amorphous InGaZnO4, Ga atom (neighbours O at 1.83, 1.85, 1.85 and 1.92 Å; nearest metal Zn at 3.05 Å; 3.78 Å from the defect) at an O vacancy (charge +2; the missing O was bonded to 2 In, 1 Ga and 1 Zn; nearest metals Ga at 2.1 Å, In at 2.4 Å, Zn at 2.6 Å, In at 2.8 Å and Zn at 3.2 Å) by r2SCAN meta-GGA (remark: such values missed their lab check; a learned potential made the glass; includes a lasting rearrangement of the glass) -> C_Q (e²qQ/h) of ⁷¹Ga 13.0 MHz, asymmetry parameter of the nuclear quadrupole interaction 0.41